## α-Ta2C, (0001)-plane biaxial strain: -1.2%
PET-MAD-S 1.6 (machine-learned potential) results
strain energy: 5.740 meV atom⁻¹
average in-plane normal stress (+ tensile, − compressive): -5.506 GPa

## half-Heusler PtHfGe in No. 216, +2% biaxial strain parallel to (110), zero out-of-plane strain
GGA-PBEsol results
strain energy: 15.42 meV atom⁻¹
average in-plane normal stress (+ tensile, − compressive): 6.799 GPa

## rock-salt TiN in Fm-3m, +2% uniaxial strain along [111], other dimensions held
SevenNet-l3i5 (machine-learned potential) results
strain energy: 5.417 meV atom⁻¹
uniaxial normal stress (compression negative): 9.002 GPa

## rock-salt ScSb in No. 225, (110)-plane biaxial strain: +0.5%
MACE-MPA-0 (machine-learned potential) results
strain energy: 0.513 meV atom⁻¹
average in-plane normal stress (+ tensile, − compressive): 0.634 GPa

## V in Im-3m, -1% biaxial strain in the (001) plane
MEAM (force field) results
strain energy: 1.993 meV atom⁻¹
average in-plane normal stress (+ tensile, − compressive): -2.288 GPa

## rock-salt PbTe, +2.25% biaxial strain parallel to (001), zero out-of-plane strain
GGA-PBE results
strain energy: 10.96 meV atom⁻¹
average in-plane normal stress (+ tensile, − compressive): 2.144 GPa

## zinc-blende GaSb in No. 216, (001)-plane biaxial strain: +1.2%
PET-OMAD-S (machine-learned potential) results
strain energy: 1.705 meV atom⁻¹
average in-plane normal stress (+ tensile, − compressive): 0.794 GPa

## Ga2AlN3 in P3m1, +2% biaxial strain in the (0001) plane
PET-OMAD-S (machine-learned potential) results
strain energy: 11.42 meV atom⁻¹
average in-plane normal stress (+ tensile, − compressive): 7.984 GPa

## Si2GeSn in No. 25, (001)-plane biaxial strain: +1.5%
DFT-LDA results
strain energy: 3.921 meV atom⁻¹
average in-plane normal stress (+ tensile, − compressive): 1.779 GPa

## perovskite MgKF3, (001)-plane biaxial strain: +0.8%
WC results
strain energy: 0.584 meV atom⁻¹
average in-plane normal stress (+ tensile, − compressive): 1.176 GPa

## wurtzite ZnS, +1.5% biaxial strain parallel to (0001), zero out-of-plane strain
GGA-PBE results
strain energy: 4.455 meV atom⁻¹
average in-plane normal stress (+ tensile, − compressive): 2.336 GPa

## AlInPAs in No. 156, (0001)-plane biaxial strain: +1.5%
GFN1-xTB (tight binding) results
strain energy: 4.084 meV atom⁻¹
average in-plane normal stress (+ tensile, − compressive): 1.837 GPa

## cassiterite (SnO2), +0.5% axial strain in the [001] direction
rigid-ion Morse (force field) results
strain energy: 0.329 meV atom⁻¹
uniaxial normal stress (compression negative): 1.749 GPa

## zinc-blende GaAs, (001)-plane biaxial strain: +2.4%
GGA-PBE results
strain energy: 8.340 meV atom⁻¹
average in-plane normal stress (+ tensile, − compressive): 2.277 GPa

## CuAu-I AlGaAs2, (110)-plane biaxial strain: -1.2%
RPBE results
strain energy: 2.328 meV atom⁻¹
average in-plane normal stress (+ tensile, − compressive): -1.301 GPa

## Ca3NSb in Pm-3m, -3% biaxial strain in the (111) plane, other dimensions held
PET-OMAD-S (machine-learned potential) results
strain energy: 20.67 meV atom⁻¹
average in-plane normal stress (+ tensile, − compressive): -5.351 GPa

## SnGaSrH in No. 156, +3% axial strain in the [0001] direction
PBE+D3 results
strain energy: 2.885 meV atom⁻¹
uniaxial normal stress (compression negative): 1.385 GPa

## hcp Li in No. 194, -3% axial strain in the [0001] direction
r2SCAN meta-GGA results
remark: doubtful: the k-mesh, or the interpolation on it, may be too coarse
strain energy: 2.050 meV atom⁻¹
uniaxial normal stress (compression negative): -0.567 GPa

## AlBNAs in R3m, -3% biaxial strain in the (0001) plane, other dimensions held
revPBE results
strain energy: 29.84 meV atom⁻¹
average in-plane normal stress (+ tensile, − compressive): -13.16 GPa

## BeZn2S3 in P3m1, +1% biaxial strain in the (10-10) plane
PET-OMat-S+D3(BJ) (machine-learned potential) results
strain energy: 1.662 meV atom⁻¹
average in-plane normal stress (+ tensile, − compressive): 1.513 GPa

## Ba2N in No. 166, (0001)-plane biaxial strain: -2.4%
MACE-MPA-0 (machine-learned potential) results
strain energy: 8.734 meV atom⁻¹
average in-plane normal stress (+ tensile, − compressive): -1.680 GPa

## zinc-blende ZnO, +4.5% biaxial strain parallel to (111), zero out-of-plane strain
PET-OMAD-S (machine-learned potential) results
strain energy: 44.83 meV atom⁻¹
average in-plane normal stress (+ tensile, − compressive): 12.35 GPa

## BN in No. 42, (010)-plane biaxial strain: +3%
GFN1-xTB (tight binding) results
strain energy: 51.18 meV atom⁻¹
average in-plane normal stress (+ tensile, − compressive): 27.55 GPa

## zinc-blende AlAs, uniaxial strain ∥ [111]: +2.25%, transverse dimensions constant
GFN1-xTB (tight binding) results
strain energy: 3.877 meV atom⁻¹
uniaxial normal stress (compression negative): 2.527 GPa

## CaC2-type BaO2, (001)-plane biaxial strain: +1.2%
vdW-DF2 results
strain energy: 2.556 meV atom⁻¹
average in-plane normal stress (+ tensile, − compressive): 1.812 GPa

## GaAl2P2Sb in P3m1, +2% uniaxial strain along [0001]
PET-OMat-S (machine-learned potential) results
strain energy: 3.577 meV atom⁻¹
uniaxial normal stress (compression negative): 2.413 GPa

## MgGeN2 in No. 156, (0001)-plane biaxial strain: -0.75%
r2SCAN+D3(BJ) results
strain energy: 1.536 meV atom⁻¹
average in-plane normal stress (+ tensile, − compressive): -2.734 GPa

## HT-CoLiO2, (10-10)-plane biaxial strain: -3%
GGA-PBEsol results
strain energy: 15.60 meV atom⁻¹

## zinc-blende GaP in F-43m, +0.5% biaxial strain in the (001) plane
PET-OMAD-S+D3(BJ) (machine-learned potential) results
strain energy: 0.331 meV atom⁻¹
average in-plane normal stress (+ tensile, − compressive): 0.570 GPa

## calcite CaCO3, +1.6% biaxial strain parallel to (0001), zero out-of-plane strain
GGA-PBEsol results
strain energy: 3.516 meV atom⁻¹
average in-plane normal stress (+ tensile, − compressive): 3.274 GPa

## Al2PSb in No. 156, -4.5% biaxial strain parallel to (0001), zero out-of-plane strain
GGA-PBEsol results
strain energy: 55.04 meV atom⁻¹
average in-plane normal stress (+ tensile, − compressive): -8.690 GPa

## wurtzite AlN in P63mc, -1.2% biaxial strain in the (0001) plane
PET-OMAD-S (machine-learned potential) results
strain energy: 4.387 meV atom⁻¹
average in-plane normal stress (+ tensile, − compressive): -5.713 GPa